DFT (r2SCAN) gives cubic La4RuS3 [Pm-3m, no. 221] a formation energy per atom of -1.84 eV/atom.